DFT results

Ga4AlP3As2 [R3m], Si substituting for Ga (site 1 of 4), 1 in 16; r2SCAN; ΔE_sub 1.67 eV
Hg7STe6 [I-4m2], Sb_Hg (site 4 of 4), 1/14 substitution; LDA (remark: doubtful); ΔE_sub 1.62 eV
Al2GaCr [I4/mmm], W_Cr, 1/8 substitution; r2SCAN; ΔE_sub 0.36 eV
In5AlP6 [Pmm2], Hg substituting for In (site 2 of 3), 1 in 10; HSE06 (remark: doubtful: it includes the strain energy of another functional's geometry); ΔE_sub 1.91 eV
TaSn2 [P3212], As substituting for Sn, 1 in 18; r2SCAN; ΔE_sub -0.15 eV
In3Sc4YN8 [C2/m], C_N (next to 2 In, 2 Sc and 2 Y), 1/16 substitution; r²SCAN+D3(BJ); ΔE_sub 3.93 eV
cubic perovskite EuCsF3, La_Eu, 1/8 substitution; PBEsol; ΔE_sub 1.02 eV
K2VCl3F [Immm], Br substituting for Cl (next to 1 V), 1 in 15; HSE06 (remark: not the ground state); ΔE_sub 0.40 eV
NiPtBi2O8 [P2/m], Sn substituting for Bi, 1 in 4; TM (remark: doubtful: it includes the strain energy of another functional's geometry); ΔE_sub -2.04 eV
BiCuO2 [P-1], Zn_Cu (site 2 of 2), 1/6 substitution; r2SCAN; ΔE_sub 0.44 eV
Zr3Co2PtAl3 [P-62m], Rh substituting for Co, 1 in 6; SevenNet-0 (machine-learned potential); ΔE_sub -1.01 eV
CuAgCo2 [I4/mmm], Au_Cu, 1/9 substitution; SevenNet-l3i5 (machine-learned potential); ΔE_sub -0.12 eV
LaAu2ZnGa [I-4m2], Ni substituting for Au, 1 in 10; r2SCAN; ΔE_sub 0.54 eV
GaCu3Y2Ge4 [C222], Ag_Cu (4-fold site), 1/9 substitution; r²SCAN+SOC (remark: doubtful: it includes the strain energy of another functional's geometry); ΔE_sub 0.37 eV
CoLa2MgC [P4/mmm], P_C, 1/6 substitution; HSE06; ΔE_sub -2.04 eV
Al3GaFe4 [Pmmm], Co_Fe (next to 8 Al), 1/16 substitution; SOGGA (remark: doubtful: it includes the strain energy of another functional's geometry); ΔE_sub -0.58 eV
Al2Ga8Zn [Cmmm], Hg_Al, 1/6 substitution; MACE-MPA-0 (machine-learned potential) (remark: doubtful); ΔE_sub 0.23 eV
AlCuPt2 [Pmmm], Li_Cu, 1/8 substitution; r²SCAN+rVV10; ΔE_sub -0.86 eV
Rb2PdAgF6 [I4/mmm], Ba substituting for Rb, 1 in 6; r2SCAN; ΔE_sub -3.15 eV
CdO [Fm-3m], S substituting for O, 1 in 16; BLYP (remark: doubtful: it includes the strain energy of another functional's geometry); ΔE_sub 2.03 eV
Zn5PdSr2 [P2_1/m], Ga_Zn (3-fold site), 1/20 substitution; MACE-MPA-0 (machine-learned potential); ΔE_sub -0.32 eV
inverse Heusler Mn2CoGa [F-43m], In substituting for Mn (next to 4 Co and 4 Mn), 1 in 16; r2SCAN (remark: doubtful); ΔE_sub 0.90 eV
stannite-type CZTSe, Au_Cu, 1/8 substitution; r²SCAN+rVV10; ΔE_sub 0.91 eV
Cs2Rb2OBr2 [I4/mmm], F substituting for O, 1 in 5; HSE06; ΔE_sub -1.78 eV